| Crystal | Case | Method | Remark | Result |
|---|---|---|---|---|
| amorphous In-Ga-Zn oxide (In:Ga:Zn = 5:1:6) | O atom (bonded to 1 In and 3 Zn at 1.93 to 2.20 Å), defect-free, quenched sample 7 | HSE06 on r2SCAN geometries | such values missed their lab check; a learned potential made the glass | quadrupole coupling C_Q of ¹⁷O 2.45 MHz |
| metal-ferroelectric-metal stack of (001)-oriented P4mm PbZr$_{0.5}$Ti$_{0.5}$O$_{3}$ and Rh(001) electrodes at zero bias | film of 17 cation planes with PbO ends, ordered alloy supercell, fcc Rh electrodes strained to match it, single polarization domain | PBEsol on r2SCAN+rVV10 geometries | the same calculation in r2SCAN+rVV10 missed its lab check; the electrode is strained by up to 6.0%; an interface reacted; includes any change in the interface's bonding | change in the electron barrier on polarization switching (pointing away from the electrode minus toward it) -0.03 eV |
| α-cristobalite SiO2(101) with 2.4 OSiMe3 and 2.4 OH per nm² | O atom (in a molecule with no bond to the surface; bonded to C and Si; one of 3 alike) of intact adsorbed Si(nPr)(OMe)3, coverage 0.61 per nm² | r2SCAN+rVV10 | one of several forms of this termination | bond length O-C 1.42 Å; bond length O-Si 1.64 Å; height above the adsorbate-free surface's top heavy atom 0.6 Å |
| hydrogen-covered (0001) surface of 4H-SiC | reaction Cl(g) + H* → HCl(g) (abstraction by a radical) at a surface Si atom, 0.98 nm² surface cell | HSE06-D3(BJ)//r2SCAN+rVV10 | r2SCAN+rVV10 missed its lab check on barriers; no saddle was found | overall barrier (largest rise from any state to a later one, desorption included) 0.31 eV |
| clean Ag(111) | ordered monolayer of the phosphonic acid C11H26NO3P (R-PO(OH)2 → RPO3H* + ½ H2, R = 11-aminoundecyl), 1-molecule cell, 3.47 molecules/nm² | optB88-vdW on rev-vdW-DF2 geometries | this kind of calculation missed its lab check; such changes were mostly too negative; noisy by about 0.05 eV | change in work function on coating -1.16 eV |
| Cu(hfac)2 adsorbed on Al/Cu-terminated η2-CuAl(001) (axes b < c < a) | hfac: hexafluoroacetylacetonate | RPBE//rev-vdW-DF2 | the same calculation in rev-vdW-DF2 missed its lab check on binding energies | harmonic free energy of adsorption at 10 Pa (200 °C) -1.12 eV; harmonic free energy of adsorption at 10 Pa (300 °C) -0.80 eV; harmonic free energy of adsorption at 10 Pa (400 °C) -0.49 eV |
| clean MgO(100) | surface O atom (bonded to 5 Mg, and to Al of the adsorbate; 0.3 Å above the adsorbate-free surface's top heavy atom) beside intact adsorbed AlEt3, θ = 0.71 nm⁻² | r2SCAN+rVV10 | - | shortest bond length O-Mg 2.17 Å; longest bond length O-Mg 2.41 Å; bond length O-Al (to the adsorbate) 1.87 Å |
| HfO$_{2}$-on-SiO$_{2}$ dielectric stack on the (001) surface of silicon | O atom (bonded to 1 Si at 1.62 Å and 1 Al at 1.70 Å with an angle of 136°; bonded to the added Al; at the Si/SiO2 interface at the channel's upper face) at a Si dangling bond (backed by two Si and one O) with Al in place of the Si (charge 0; 0.7 Å into the Si from the Si/SiO2 interface at the channel's upper face) in a stack | PBEsol ΔSCF on HSE06 geometries | atoms' shifts narrowly missed their lab check; one small model of the interface | core-level O 1s binding-energy shift (relative to the same atom without the defect) -0.61 eV; initial-state part of the O 1s shift (relative to the same atom without the defect) -0.59 eV; final-state (screening) part of the O 1s shift (relative to the same atom without the defect) -0.02 eV |